- tribarium silicate in I4/mcm: DFT-PBEsol static dielectric constant 28.2
- Nb2Mo2CN2 in Imm2: r2SCAN+SOC density of states within about 0.2 eV of the Fermi level 0.425 states/eV per atom
- Mg5ZnSe2Te4 in P3m1: PET-OMAD-S (machine-learned potential) volume 29.9 Å³/atom
- La2PdZnAs2O2 in P-4m2, -0.8% [100] uniaxial strain: DFT-HSE06 volume 18.8 Å³/atom
- CuAgSO4 in I-4: DFT-r2SCAN hole mass (harmonic mean over directions) 2.477 m_e
- cotunnite-type calcium chloride: DFT-r2SCAN static dielectric constant 12.9; vs experimental value: CaCl2 (deformed rutile, Pnnm): static permittivity = 10.5
- Sc3Al2N5 in R-3m, +1% isotropic strain within the (0001) plane: r2SCAN-L energy relative to the unstrained cell 2.971 meV/atom, mean in-plane stress, positive in tension 5.344 GPa
- TaNb3C2Sb2 in P3m1: DFT-r2SCAN formation energy -0.47 eV/atom
- Zn3SSeTe in Cm: DFT-HSE06 (remark: doubtful) hole mass (harmonic mean over directions) 0.310 m_e
- Zn4S3Se in Pmm2: DFT (LDA) volume 19.2 Å³/atom
- Cs2NaTaTe2Se2 in C2: TM hole mass (harmonic mean over directions) 0.923 m_e, energy of mixing from Cs2NaTaSe4 and Cs2NaTaTe4 in the I-42m structure 1.863 meV/atom
- K2CaTa2O7 in I4/mmm: DFT (LDA) mean electronic relative permittivity 4.226, long-wavelength refractive index (mean over directions) 2.056, birefringence (extraordinary less ordinary index) -0.138